Simulation summary

crystal & space group & functional & density of states within about 0.2 eV of the Fermi energy [states/eV per atom] \\
\hline
Hf$_2$Se$_3$ & C2/m, no. 12 & HSE12 & 0.335 \\